We ran DFT (r2SCAN) on L21 NbNi₂Sn and found that its enthalpy of formation is -0.20 eV atom⁻¹. When LaBiO₂Se (space group I4mm) is calculated with DFT-LDA, the enthalpy of formation is -2.24 eV atom⁻¹. When Sn₂Zn₂S₃Se (space group P3m1) is calculated with DFT (PBEsol), the enthalpy of formation is -0.45 eV atom⁻¹. When LaInS₂ (space group R3m) is calculated with DFT (PBEsol), the enthalpy of formation is -1.39 eV atom⁻¹.